amorphous InGaZnO4 (cooled at 270 K/ps), O atom (neighbours Ga at 1.78 Å (which has 4 O), Zn at 1.91 Å (4 O), Zn at 2.03 Å (3 O); 2.67 Å from the defect) at an O vacancy holding one H (charge -1; as H on metal; the missing O was bonded to 1 In, 1 Ga and 2 Zn; nearest metals Zn at 1.8 Å, In at 2.0 Å, Ga at 2.2 Å, Zn at 2.3 Å and In at 3.4 Å) / LAK ΔSCF on r²SCAN geometries (remark: not checked against measurements; a learned potential made the glass; it may ionize in a larger cell; metals trap two of the electrons, and in HSE06 such forms are almost never as stable as charge +1; includes a lasting rearrangement of the glass; without the cell's charged background, about 0.2 eV higher per unit of positive charge) / core-level O 1s binding-energy shift (relative to its element's mean in the defect-free film): -0.25 eV